[RPBE//r2SCAN+rVV10] HCl-treated amorphous HfO₂ with 3.3 HCl/nm² adsorbed on a surface that started with 6.7 OH/nm², cell area 1.20 nm² (remark: a rebuilt layer, which a real surface needn't reach; one patch of a glass that a learned potential made): shift of the vacuum level from the unmodified surface (against the potential deep in the slab) = 0.87 eV